First-principles data

| formula | symmetry | system | theory | computed electronic band gap [eV] |
|---|---|---|---|---|
| tetragonal Ca5Ga | #123 | (110) surface, film thickness 10.6 Å | optB88-vdW | 0.00 |
| Ta2Rh3 | Fdd2 | (100) surface, 9.4 Å film | HSE06 hybrid DFT | 0.00 |
| BaCuAlSi2 | I-4m2 | (100) surface, 8.7 Å film | HSE06 hybrid DFT | 0.00 |
| trigonal ordered Ga0.5Al0.5P0.5As0.5 | #156 | (11-20) surface, film thickness 3.9 Å | HSE06 hybrid DFT | 2.73 |
| CsNaZnS2 | - | (001) film, about 8 Å thick (on the ordered crystal's own axes) | HSE06 hybrid DFT | 3.07 |
| Zr3C | - | (11-20)-oriented film, about 8 Å thick, with titanium in place of the outermost zirconium | r2SCAN meta-GGA | 0.00 |
| Hf2MnIr | P4/mmm | (110) surface, 6.7 Å film | HSE06 hybrid DFT | 0.00 |
| tetragonal W2Cr | #139 | (101) surface, film thickness 11.6 Å | HSEsol | 0.00 |